{"compound": "H interstitial near the amorphous Al₂O₃/amorphous In₃GaZn₂O₈ interface", "system": "0.5 Å deep in the amorphous In₃GaZn₂O₈ measured from interface #1, number of bonds: 1 to O for charge +1 e, 1 to Ga and 1 to Zn for charge -1 e", "method": "HSE06 hybrid DFT", "remark": "one site in one model; a metastable level; this method missed its lab check; includes rebonding", "optical (vertical) transition level ε_opt(-1→0) with respect to the valence band maximum of amorphous In₃GaZn₂O₈ [eV]": 0.44, "relaxation energy after the vertical transition from charge -1 to 0 [eV]": 1.55, "offset ΔQ of the potential energy minima in the configuration coordinate diagram, 0/-1 [amu^½ Å]": 6.4}